Simulation summary

1. TaTi2Sn2Se10 (P3m1), neutral Se-on-Sn antisite (site 2 of 2), 45-atom cell: r²SCAN+D3(BJ) mean outward relaxation of the nearest neighbours around the defect -0.040 Å, largest displacement magnitude among host-lattice atoms 0.046 Å